DFT results

According to r2SCAN+rVV10, Ba3Si2P4 [C2/c] has an elastic shear modulus of 27.3 GPa, a Young's modulus of 68.6 GPa, a ν of 0.26, a volumetric mass density of 3.88 g/cm³, a modulus of hydrostatic compression of 47.1 GPa and a universal anisotropy index (5G_V/GR + KV/KR − 6) of 0.71.
At the r2SCAN level, Pd3ZnIn3 [R-3m] shows an EFG tensor eigenvalue Vzz for Pd of 2.13 ×10²¹ V/m², an EFG asymmetry parameter η at the Pd site of 0.38, an absolute value of the nuclear quadrupole coupling constant of palladium of 34.1 MHz, a highest nuclear quadrupole resonance frequency of palladium of 9.95 MHz, an EFG tensor eigenvalue Vzz for Zn of 4.93 ×10²¹ V/m² and an EFG asymmetry parameter η at the Zn site of 0.00.
According to r2SCAN+rVV10, TbH2I [R-3m] has a ΔE(VB1–VB2) of 0.95 eV.
According to r2SCAN, Zr11Sb18 [I-42d] has a C_abs/V of a small sphere in water (400–700 nm) of 11 μm²/μm³ and a C_abs/V of a small sphere in water (700–1350 nm) of 5.8 μm²/μm³.
According to r2SCAN, the Mössbauer hyperfine parameters of 119Sn in ZnMnSnF6 [P-31c] has a Sn IS vs. CaSnO3 or SnO2 of 4.58 mm/s, a ΔEQ(Sn) of 0.06 mm/s, an EFG tensor eigenvalue Vzz for Sn of -0.69 ×10²¹ V/m² and an EFG asymmetry parameter η at the Sn site of 0.00.
According to r2SCAN, CaPt5As [R-3] has a V/N of 17.4 Å³/atom.
According to r2SCAN+U+rVV10, NiHfBr6 [P-31c] has a net magnetic moment μ of 0.00 Bohr magnetons per atom.
According to r2SCAN, Ti2Zn3In3 [Pmmm] has an elastic tensor component C44 of 60.0 GPa, an elastic tensor component C55 of 62.2 GPa and an elastic tensor component C66 of 64.6 GPa.
According to r2SCAN, the 193Ir Mössbauer spectrum of Co5Ir3 [C2/c] has a site-averaged isomer shift δIS (rel. to Ir metal) of 0.72 mm/s.
According to r2SCAN+rVV10, In4Bi [P-3m1] has a calculated electronic band gap of 0.00 eV.
According to r2SCAN, LaBO3 (lanthanum borate) [Pnma] has an O 2p orbital occupancy per atom of 4.8 and a mean energy of the filled oxygen 2p states measured from the valence band edge of -2.24 eV.
According to r2SCAN, K3Hg11 [Immm] has a color coordinate L* of 74, a CIELAB a* (+ red, − green) of 1, a CIELAB b* (+ yellow, − blue) of -9 and a C* (CIELAB color) of 9.